First-principles data

## Ru$_2$Co$_{11}$NiZn$_2$ (I4/mmm), +2% biaxial strain parallel to (001)
DFT (PBEsol) results
ε$_⊥$ (normal to the (001) plane): -2.417 %

## TaV$_5$Rh$_2$ (P-4m2), -1% biaxial strain parallel to (001)
r2SCAN meta-GGA results
ε$_⊥$ (normal to the (001) plane): 0.613 %